First-principles data

1. monoclinic bis(hydrazine)manganese(II) chloride (MnN$_4$H$_8$Cl$_2$) in C2/m, neutral vacancy on the Cl sublattice, 45-atom cell: HLE17 net spin moment of the cell 14 μB, largest spin moment on one atom 4.621 μB
2. o-silicon diphosphide in Pnma, substitutional Ge impurity at the P site (site 1 of 4), 1 in 32: rVV10 net spin moment of the cell 1 μB, largest spin moment on one atom 0.194 μB
3. MgCu2SiS4 in Pmn21, Re substituting for Cu, 1 in 8: MS2 net spin moment of the cell 2 μB
4. Tl2MnSnCl6 in R-3, Cr substituting for Mn, 1 in 4: PBEsol (remark: not the ground state) net spin moment of the cell 19 μB, largest spin moment on one atom 4.366 μB
5. triclinic K$_2$AsHF$_6$ in P1, neutral vacancy on the K sublattice (6-fold site), 30-atom cell: PBEsol net spin moment of the cell 1 μB, largest spin moment on one atom 0.208 μB
6. monoclinic Ba$_2$HfS$_4$ in P2$_1$/m, substitutional As impurity at the S site (site 1 of 3), 1 in 16: r²SCAN net spin moment of the cell 1 μB, largest spin moment on one atom 0.442 μB
7. Hf2Sn2S7Se in Pm, Bi substituting for Sn (next to 4 S and 2 Se), 1 in 4: PBEsol (remark: doubtful) net spin moment of the cell 0.000 μB, largest spin moment on one atom 0.000 μB
8. β-cobalt, Si on a lattice site, 1 in 27: HSE06 (remark: doubtful) net spin moment of the cell 46.85 μB
9. tetragonal HfSn$_2$SiO$_8$ in I-4m2, neutral vacancy on the Si sublattice, 48-atom cell: r²SCAN-L net spin moment of the cell 4 μB, largest spin moment on one atom 0.629 μB
10. tetragonal K$_2$CuNiF$_6$ in I4/mmm, substitutional Ba impurity at the K site, 1 in 6: PBEsol net spin moment of the cell 4 μB, largest spin moment on one atom 1.459 μB
11. weissbergite (TlSbS2) in P-1, As substituting for S (site 4 of 4), 1 in 16: BLYP (remark: doubtful) net spin moment of the cell 0.001 μB, largest spin moment on one atom 0.000 μB
12. MnCrAlO4 in Imma, neutral Mn vacancy, 28-atom cell: r²SCAN (remark: doubtful: the moment doesn't fit the electron count, so bands are partly filled on this k-mesh) net spin moment of the cell 4.218 μB, largest spin moment on one atom 4.138 μB
13. trigonal vanadium ditelluride (VTe$_2$) in P-3m1, substitutional Ti impurity at the vanadium site, 1 in 9: HSEsol net spin moment of the cell 11.19 μB, largest spin moment on one atom 1.899 μB
14. BaMgO2 in P4/nmm, H substituting for O (6-fold site), 1 in 16: vdW-DF2 (remark: doubtful) net spin moment of the cell 0.003 μB, largest spin moment on one atom 0.000 μB
15. 2H-BaNiO3 in P63/mmc, W substituting for Ni, 1 in 6: r²SCAN+rVV10 net spin moment of the cell 2 μB, largest spin moment on one atom 0.780 μB
16. orthorhombic Ag$_3$PSe$_4$ in Pmn2$_1$, substitutional Ru impurity at the P site, 1 in 4: TASK net spin moment of the cell 1 μB, largest spin moment on one atom 0.482 μB